DFT results

formula & system & theory & remark & onset energy of the oxygen K-edge NEXAFS spectrum at the 0.25 Mb level [eV] & O K-edge XAS centroid (528–548 eV) [eV] & position of the 1st of 3 absorption peaks at the O K edge [eV] & O K-edge XAS peak position (peak 2 of 3) [eV] & photon energy at the 3rd of 3 O K-edge absorption maxima [eV] \\
\hline
glassy InGaZnO4 & O atom (neighbours Ga at 1.87 Å (which has 4 O), Zn at 1.90 Å (3 O), Zn at 1.99 Å (4 O), In at 2.36 Å (5 O); 2.94 Å from the defect) at an O vacancy (charge +2; the missing O was bonded to 1 Ga and 2 Zn; nearest metals Zn at 2.6 Å, Zn at 2.8 Å, Zn at 2.9 Å, Ga at 2.9 Å and Ga at 3.5 Å), spectral broadening 1 eV, measured ZnO peak used as the energy calibration standard & r2SCAN with half a core hole & such values missed their lab check; a learned potential made the glass & 532.39 & 538.96 & 534.7 & 539.0 & 541.1 \\